Calculated properties

| Crystal | System | Method | Remark | Molecular E_ads, negative for exothermic adsorption [eV] |
|---|---|---|---|---|
| amorphous SiO2 with 4.1 Si-CH3 per nm² | (dimethylamino)trimethylsilane adsorbed, 1.45 nm² cell | optB88-vdW//r²SCAN+rVV10 | not checked against measurements; one patch of a glass that a learned potential made; the slab may have a lower form | -0.85 |